First-principles data

| Crystal | Symmetry | System | Theory | Result | observed |
|---|---|---|---|---|---|
| Pb3SnS4 | #65 | - | HSE | theoretical minimum direct band gap 0.424 eV | - |
| Sc2Y2GaN5 | R-3m | - | r²SCAN+rVV10 | theoretical minimum direct band gap 1.464 eV | - |
| MgLi4P2 | #136 | - | HSE | theoretical minimum direct band gap 0.786 eV | - |
| WMoSeTe3 | #187 | - | rev-vdW-DF2 | theoretical minimum direct band gap 0.467 eV | - |
| LaLuGeN2O2 | #156 | - | WC | theoretical minimum direct band gap 1.452 eV | - |
| C4H10N2O2 | #62 | -0.8% biaxial strain in the (100) plane | PBEsol+D3(BJ) | theoretical minimum direct band gap 4.362 eV | - |
| 2H delafossite AgAlO2 | - | +2.4% shear strain between [11-20] and [1-100] | WC | theoretical minimum direct band gap 2.438 eV | - |
| La2PbI2 | #166 | - | M05-2X | theoretical minimum direct band gap 3.065 eV; median energy of optical excitations 6.084 eV | - |
| C8H6S2 | P21/c | - | TPSSh | theoretical minimum direct band gap 3.323 eV | - |
| CHF3 | #173 | at 3 GPa | DD-r²SCANH | theoretical minimum direct band gap 16.30 eV | - |
| BaNa2GeSSe3 | #1 | - | evGW0@r²SCAN | theoretical minimum direct band gap 3.664 eV | - |
| tetragonal Zn3P2 | - | at 10 GPa | HSE | theoretical minimum direct band gap 1.126 eV | Zn3P2 (tetragonal, P42/nmc) at ambient pressure: band gap = 1.5 eV (direct) |